Calculated properties

When H at the (221)[1$\bar{1}$0] Σ9 STGB of fcc Ir (interstitial, 4.51 solute atoms/nm²) is calculated with r2SCAN, the min. H-Ir interatomic distance, d$_{min}$ is 1.73 Å, the Bader charge on the hydrogen solute is -0.06 e and the increase in normal expansion over the pure, solute-free grain boundary is 0.10 Å.